Computed values

We ran GGA-PBEsol on trigonal TaSi₃C₄ (P3m1, No. 156) (remark: without LO-TO splitting) and found that its highest Γ-point phonon frequency is 836 cm-1. We ran rVV10 on monoclinic TaMo₃Se₈ (Cm, No. 8) and found that its formation energy is -0.6 eV/atom. We ran MACE-MPA-0+D3(BJ) (machine-learned potential) on a neutral Al monovacancy in tetragonal ordered In₀.₅Ga₀.₂₅Al₀.₂₅P (I4̄, No. 82) (32-atom supercell, referenced to the pure elements) and found that its defect formation energy is 3.5 eV. We ran PBEsol0 on a 2D slab of trigonal GeSSe (P3m1, No. 156) (N = 2 layers) (remark: doubtful: the step to a band edge, which was taken from another method's bands, may not hold here) and found that its calculated band gap Eg is 1.1 eV. We ran GGA-PBEsol on Mo-site vanadium in a sheet of MoSe₂ (molybdenum diselenide) (x_V = 25%) and found that its work function is 5.4 eV. When orthorhombic ordered NiGe₀.₅Si₀.₅ (Pmc2₁, No. 26) is calculated with DFT-LDA, the density of electronic states g(E) within roughly 0.2 eV on either side of the Fermi level is 0.286 states/eV per atom. We ran GGA-PBEsol on the (110) surface of SrCaPBr (P4/mmm) (6.1 Å film) and found that its surface energy σ is 0.3 J/m^2. When monoclinic Ti₂Si₃C₅ (Cm, No. 8) is calculated with GGA-PBEsol, the length of lattice vector a is 10.45 Å, the b is 3.147 Å and the cell parameter along the c axis is 7.853 Å. When Si4GeC2Sn (Pm) is calculated with PET-MAD-S 1.6 (machine-learned potential), the elastic Debye temperature θD is 520.8 K. When the (001) surface of rock-salt NbC (Fm-3m) (13.4 Å film) is calculated with GGA-PBE, the mean nearest-neighbour distance is 2.183 Å, the slab thickness between the outermost nuclei is 11.30 Å and the min. internuclear distance is 2.075 Å. When a sheet of TiGePTe2 (R3m) (3 layers) is calculated with r²SCAN+D3(BJ)-ATM, the density of electronic states g(E) within roughly 0.2 eV on either side of the Fermi level is 0.384 states/eV per atom. We ran GGA-PBEsol on the marcasite-type ruthenium diarsenide(100) surface (thickness t = 8.1 Å) and found that its mean nearest-neighbour distance is 2.391 Å, its slab thickness between the outermost nuclei is 7.302 Å and its min. internuclear distance is 2.365 Å. When tetragonal Ba₂CuO₂Se (P4/mmm, No. 123) is calculated with GGA-PBE (remark: doubtful), the density of electronic states g(E) within roughly 0.4 eV on either side of the Fermi level is 0.256 states/eV per atom. We ran DFT-LDA on the tetragonal InSn(110) surface (P4/mmm, No. 123) (thickness t = 4.7 Å) and found that its density of electronic states g(E) within roughly 0.2 eV on either side of the Fermi level is 0.694 states/eV per atom. When Co23B6 (Fm-3m) is calculated with GGA-PBE (remark: doubtful: it includes the strain energy of another functional's geometry), the formation energy is -0.1 eV/atom. When Sn2SiGeO8 (Pmmm) is calculated with r²SCAN, the cell volume per atom is 10 A^3/atom. We ran GGA-PBEsol on a 2D slab of monoclinic ZrSnSe₄ (P2/m, No. 10) (N = 2 layers) and found that its density of electronic states g(E) within roughly 0.2 eV on either side of the Fermi level is 0.237 states/eV per atom. When SnSiO4 (P2) is calculated with PBEsol+D3(BJ) (remark: doubtful: it includes the strain energy of another functional's geometry), the formation energy is -2.1 eV/atom. We ran MACE-MPA-0+D3(BJ) (machine-learned potential) on a neutral Se-on-Ga antisite (site 1 of 2) in 3R-gallium selenide (Se-rich chemical potentials, 28 atoms per supercell, biaxial ε∥ = +2% in (0001)) and found that its defect formation energy is 1.0 eV. When a 2D slab of GeC (germanium carbide) is calculated with HSE, the EA is 2.4 eV. We ran BLYP on orthorhombic FePdNi (Imm2, No. 44) and found that its net magnetic moment μ is 1.2 μB per atom. We ran GGA-PBE on a (110) surface slab of HgTe (mercury telluride) (approximately 14 Å thick, with Se on the outermost Te sites) and found that its mean nearest-neighbour distance is 2.766 Å, its thickness between the outermost atoms is 11.74 Å and its separation between a replacement atom and the closest atom in the rest of the thin film is 2.680 Å. We ran GGA-PBEsol on a neutral In monovacancy in Zr₂InC MAX phase (supercell of 32 atoms) and found that its average outward breathing displacement of the defect's nearest neighbours is -0.002 Å and its maximum host-atom displacement is 0.029 Å. When monoclinic ordered Hf₀.₅Zr₀.₅Se₂ (P2/m, No. 10) is calculated with rSCAN (remark: doubtful: it includes the strain energy of another functional's geometry), the mixing energy relative to HfSe₂ and ZrSe₂ in the P3̄m1 structure is 0.348 meV atom⁻¹. We ran PET-MAD-S 1.6 (machine-learned potential) on rhombohedral ordered HgSe₀.₅Te₀.₅ (R3m, No. 160) and found that its cell volume per atom is 33 A^3/atom. When Se substituting for Cl in fluorite-type SrCl2 (Fm-3m) (25% Se) is calculated with GGA-PBEsol, the total spin magnetic moment of the cell is 1 μB and the maximum local spin moment is 0.600 μB. When Ti2N2O (Cc) is calculated with PBE+U (remark: doubtful), the electron effective mass m* is 1.59 m0. When a neutral Ti monovacancy (4-fold site) in rhombohedral Ti₈C₅ (R3̄m, No. 166) (supercell of 26 atoms) is calculated with r²SCAN, the average outward breathing displacement of the defect's nearest neighbours is 0.079 Å and the maximum host-atom displacement is 0.112 Å. When monoclinic PtMo₃Te₅Se₃ (Pm, No. 6) is calculated with GGA-PBE (remark: doubtful: it includes the strain energy of another functional's geometry), the formation energy is -0.3 eV/atom. When Nb-site Mo in monoclinic YNbSe₄ (P2/m, No. 10) (substitution level 1/4) is calculated with optB88-vdW (remark: doubtful: it includes the strain energy of another functional's geometry), the substitution energy is 1.7 eV. When orthorhombic PtPdGeSi (Pmn2₁, No. 31) is calculated with MACE-MPA-0 (machine-learned potential), the cell volume per atom is 16 A^3/atom. When the tetragonal Rb₄HCl₃(110) surface (P4/mmm, No. 123) (thickness t = 9.7 Å) is calculated with GGA-PBEsol, the surface energy σ is 0.1 J/m^2.